Calculated properties

With r²SCAN, we obtain for SrPb5Te6 in C2/m an E_f of -0.76 eV/atom.